1. amorphous In-Ga-Zn oxide (In:Ga:Zn = 1:2:1), In atom (with a share of the trapped electrons; neighbours O at 2.13, 2.19 and 2.25 Å; nearest metal Ga at 2.88 Å; 2.83 Å from the defect) at interstitial H (charge -1; as a hydroxyl; nearest metals Ga at 2.4 Å, Ga at 2.4 Å, In at 2.8 Å, Ga at 2.9 Å and Ga at 3.0 Å): DFT-r2SCAN (remark: a learned potential made the glass; it may ionize in a larger cell; metals trap two of the electrons, and in HSE06 such forms are almost never as stable as charge +1; includes a lasting rearrangement of the glass) defect-induced increase in the s-electron population of the atom's sphere 0.29
2. amorphous Ga-Zn oxide (Ga:Zn = 5:1), Ga atom (with a share of the trapped electrons; neighbours O at 1.89, 1.90 and 1.93 Å; nearest metal Ga at 2.63 Å; 1.65 Å from the defect) at an O vacancy (charge 0; the missing O was bonded to 3 Ga; nearest metals Ga at 1.6 Å, Ga at 1.7 Å, Ga at 2.3 Å, Ga at 3.2 Å and Ga at 3.3 Å): DFT-r2SCAN (remark: a learned potential made the glass; includes a lasting rearrangement of the glass) defect-induced increase in the s-electron population of the atom's sphere 0.09